Simulation summary

compound  space group  theory  result
La3Pd4Pt2Si6  P4mm  r²SCAN  avg. Bader charge (La) 1.61 e; avg. Bader charge (Pd) -0.88 e; avg. Bader charge (Pt) -1.89 e; avg. Bader charge (Si) 0.41 e
K₄UPu₃O₁₂  Immm  r²SCAN  μ_0M 0.37 T